DFT results

KFeB4O6F3 [P21/c] by HSE06 => magnitude of the largest Fe magnetic moment within atomic spheres 3.51 μ_B
Cs2NaVF6 [C2/m] by HSE06 => magnitude of the largest V magnetic moment within atomic spheres 1.56 μ_B
NaCr2Cl6 [C2/m] by HSE06 => magnitude of the largest Cr magnetic moment within atomic spheres 3.16 μ_B
CrZrTiO6 [P4_2nm] by HSE06 => magnitude of the largest Cr magnetic moment within atomic spheres 1.74 μ_B
CeRhAsO [P4/nmm] by HSE06 => magnitude of the largest Ce magnetic moment within atomic spheres 0.92 μ_B
CuGa2(SeO3)4 [P2_1/c] by HSE06 => magnitude of the largest Cu magnetic moment within atomic spheres 0.77 μ_B
InTi5Se2S6 [C2/m] by HSE06 => magnitude of the largest Ti magnetic moment within atomic spheres 0.68 μ_B
Ba2HfIrO6 [Fm-3m] by HSE06 => magnitude of the largest Ir magnetic moment within atomic spheres 0.47 μ_B
Mg3MoN3 [Cmcm] by HSE06 => magnitude of the largest Mo magnetic moment within atomic spheres 0.36 μ_B
K2Mo(BO3)2 [P-1] by HSE06 => magnitude of the largest Mo magnetic moment within atomic spheres 1.11 μ_B
Cu2ZnAlS4 [I-42m] by HSE06 => magnitude of the largest Cu magnetic moment within atomic spheres 0.23 μ_B
Rb6SiF12 [R-3] by HSE06 => magnitude of the largest F magnetic moment within atomic spheres 0.34 μ_B
Na3Ag3CuCl8 [C2/m] by HSE06 => magnitude of the largest Cu magnetic moment within atomic spheres 0.68 μ_B
C13H10CuN2O4 [P21] by HSE06 => magnitude of the largest Cu magnetic moment within atomic spheres 0.77 μ_B
Cu3Zn3Te2O12 [I2_13] by HSE06 => magnitude of the largest Cu magnetic moment within atomic spheres 0.76 μ_B
CrP2O6 [C2/c] by HSE06 => magnitude of the largest Cr magnetic moment within atomic spheres 3.18 μ_B
CrV(P2O7)2 [P1] by HSE06 => magnitude of the largest Cr magnetic moment within atomic spheres 2.44 μ_B
BaGa3Cr9O19 [P6_3mc] by HSE06 => magnitude of the largest Cr magnetic moment within atomic spheres 2.44 μ_B
AgBiCuO4 [Imma] by HSE06 => magnitude of the largest Cu magnetic moment within atomic spheres 0.73 μ_B, magnitude of the largest O magnetic moment within atomic spheres 0.14 μ_B
Li2VO(P2O7) [P2_1/c] by HSE06 => magnitude of the largest V magnetic moment within atomic spheres 0.73 μ_B, magnitude of the largest O magnetic moment within atomic spheres 0.11 μ_B
Li2CrVO4 [P2/m] by HSE06 => magnitude of the largest Cr magnetic moment within atomic spheres 2.44 μ_B, magnitude of the largest V magnetic moment within atomic spheres 1.51 μ_B
Sr10Cu5W4MoO30 [I4/m] by HSE06 => magnitude of the largest Cu magnetic moment within atomic spheres 0.77 μ_B
Ca3Cr2O8 [C2] by HSE06 => magnitude of the largest Cr magnetic moment within atomic spheres 0.77 μ_B
FeZr2F11 [Ibam] by HSE06 => magnitude of the largest Fe magnetic moment within atomic spheres 4.10 μ_B, magnitude of the largest F magnetic moment within atomic spheres 0.10 μ_B